Calculated properties

compound  symmetry  case  method  remark  result  experimental value
La$_5$Ag  P4/mmm, No. 123  ε$_{biax}$ = +3% in the (110) plane  optB88-vdW  -  electronic density of states near the Fermi level (within about 0.2 eV) 1.565 states/eV per atom; strain energy per atom 7.696 meV/atom; average in-plane normal stress (+ tensile, − compressive) 1.162 GPa  -
BaMg$_2$O$_3$  Immm, No. 71  -  r2SCAN+D3(BJ)  -  low-frequency dielectric constant 14.6  -
Cd3HgSe4  P-43m  -  GAM  -  lowest Γ-point phonon frequency excluding acoustic modes (imaginary reported as negative) 30.62 cm⁻¹  -
D022 VAl$_3$  I4/mmm, No. 139  applied [100]–[001] shear of +6.75%  PBEsol+DMFT  -  maximum long-time d-shell magnetic moment in the paramagnetic phase 0.146 μ_B; maximum instantaneous local moment of a d shell 1.849 μ_B; quasiparticle mass enhancement factor m*/m$_b$ 1.255  -
Ir$_2$AgZn$_3$  Cmmm, No. 65  -  HISS  -  calculated electronic band gap 0.00 eV  -
MnFeIr$_6$Al$_4$  C2/m, No. 12  -  r2SCAN meta-GGA  -  calculated electronic band gap 0.00 eV  -
Sc$_3$CuZn$_3$Si$_2$  P$\bar{6}$2m, No. 189  -  r2SCAN+SOC  -  electronic density of states near the Fermi level (within about 0.2 eV) 0.253 states/eV per atom  -
CaAl$_2$Te$_4$  P4/nbm, No. 125  -  SevenNet-l3i5 (machine-learned potential)  -  K$_0$ 26 GPa  -
Lu$_4$P$_3$Sb  Cmmm, No. 65  -  HSE06 hybrid DFT  -  E$_f$ -1.58 eV per atom  -
BaLa$_2$ZnSe$_5$  I4/mcm, No. 140  cell parameters taken from BaLa$_2$ZnS$_5$  B3LYP  -  calculated electronic band gap 1.98 eV  -
Ti$_3$GaC  Cmcm, No. 63  -  r2SCAN meta-GGA  -  volume 14.0 Å³/atom  -
HfZrS$_2$Te$_2$  Cm, No. 8  -  r2SCAN+D3(BJ)  -  volume 27.1 Å³/atom  -
Ca3Se2Te  P-3m1  -  SOGGA  -  effective mass of electrons 0.35 m_e  -
MgGaTlSe$_2$Te$_2$  C2, No. 5  applied [001]–[010] shear of +4.5%  AM05  -  calculated electronic band gap 0.37 eV  -
BeZn$_3$Te$_4$  P$\bar{4}$m2, No. 115  -  r2SCAN meta-GGA  -  lattice parameter along the a axis 4.237 Å; c 12.05 Å; crystal density 5.492 g cm⁻³; average nearest-neighbour interatomic distance 2.583 Å; minimum first-shell coordination distance d$_{min}$ of Te 2.504 Å; maximum first-shell bond length around tellurium 2.637 Å  -
Ca$_3$Ti$_2$O$_7$  I4/mmm, No. 139  -  SevenNet-0+D3(BJ) (machine-learned potential)  -  E$_f$ -3.21 eV per atom  Ca3Ti2O7 (Cmc21): formation enthalpy = -3999.1 kJ/mol (298 K)
Sr$_2$AuNi$_2$  Immm, No. 71  -  r2SCAN meta-GGA  -  crystal density 7.493 g cm⁻³; average nearest-neighbour interatomic distance 2.769 Å; lattice parameter along the a axis 4.493 Å; unit-cell edge length b 5.283 Å; c 9.143 Å; average Au-site bond length (4 nearest neighbors) 2.640 Å  -
BaInGaTe$_4$  P$\bar{4}$2m, No. 111  -  MACE-MPA-0 (machine-learned potential)  -  lowest Γ-point phonon frequency excluding acoustic modes (imaginary reported as negative) 30.00 cm⁻¹  -
Cu$_2$ZnGeTe$_3$Se  P1, No. 1  -  DFT (PBEsol)  -  E$_f$ -0.18 eV per atom  -
Zr$_2$PdPt$_3$Al$_2$  P3m1, No. 156  -  r2SCAN+SOC  -  volume 17.1 Å³/atom  -
Mg$_3$PtPd$_2$  P4/mmm, No. 123  -  DFT (PBEsol)  -  room-temperature resistivity 3.0 μΩ·cm  -
BaSr$_2$ZnSi$_2$O$_8$  P$\bar{3}$m1, No. 164  -  r2SCAN meta-GGA  without LO-TO splitting  highest phonon wavenumber at q = 0 (without LO–TO splitting) 1015 cm⁻¹  -
TiNbCN  P4/mmm, No. 123  -  r2SCAN meta-GGA  without LO-TO splitting  highest phonon wavenumber at q = 0 (without LO–TO splitting) 581 cm⁻¹  -
ScCuGa2  R-3m  -  DFT (PBEsol)  -  calculated electronic band gap 0.00 eV  -
Sr$_4$SnP  P4/mmm, No. 123  -  DFT (PBEsol)  -  electronic density of states near the Fermi level (within about 0.2 eV) 0.453 states/eV per atom; VRH shear modulus G 17.24 GPa; Young's modulus (Voigt–Reuss–Hill average) 43.80 GPa; stiffness matrix element C11 54.53 GPa; stiffness matrix element C12 28.63 GPa; stiffness matrix element C13 12.50 GPa  -
W$_2$GeSi$_3$  P4/nmm, No. 129  -  r2SCAN meta-GGA  -  E$_f$ -0.18 eV per atom  -
Ag$_2$Ni$_2$AsP  P4mm, No. 99  -  r2SCAN meta-GGA  -  electronic density of states near the Fermi level (within about 0.2 eV) 0.688 states/eV per atom; polarization-averaged intraband plasma energy 5.326 eV; basal-plane Drude plasma energy ħω_p 5.691 eV; Drude plasma energy ħω_p along the c axis 4.508 eV; orientationally averaged ρλ figure of merit 8.907 10⁻¹⁶ Ω m²; resistivity–mean free path product in the basal plane 7.930 10⁻¹⁶ Ω m²  -
HfAgZn$_2$  F$\bar{4}$3m, No. 216  -  DFT (PBEsol)  -  electronic density of states near the Fermi level (within about 0.2 eV) 0.351 states/eV per atom; mean Fermi speed 6.853 10⁵ m/s; VRH shear modulus G 27.25 GPa; Young's modulus (Voigt–Reuss–Hill average) 76.13 GPa; stiffness matrix element C11 136.9 GPa; stiffness matrix element C12 116.1 GPa  -
NaLi$_2$BiI$_6$  R3, No. 146  -  r2SCAN meta-GGA  -  lowest Γ-point phonon frequency excluding acoustic modes (imaginary reported as negative) 37.00 cm⁻¹  -
LaAgPdIn  R3m  -  r2SCAN meta-GGA  -  E$_f$ -0.60 eV per atom  -
Sc$_3$Al$_2$N$_5$  I4/mmm, No. 139  -  DFT-LDA  -  E$_f$ -1.90 eV per atom  -
Mg2AuNi  P4/mmm  -  r2SCAN meta-GGA  -  electronic density of states near the Fermi level (within about 0.2 eV) 0.448 states/eV per atom; mean Fermi speed 7.181 10⁵ m/s; polarization-averaged intraband plasma energy 6.984 eV; basal-plane Drude plasma energy ħω_p 6.904 eV; Drude plasma energy ħω_p along the c axis 7.142 eV; orientationally averaged ρλ figure of merit 8.502 10⁻¹⁶ Ω m²  -